Computed values

crystal  symmetry  theory  remark  mixing enthalpy with respect to P-1 W$_3$OsS$_4$ and P-1 Cr$_3$OsS$_4$ [meV/atom]
Cr$_5$WOs$_2$S$_8$  P1, No. 1  r2SCAN+rVV10  doubtful: it includes the strain energy of another functional's geometry  3.744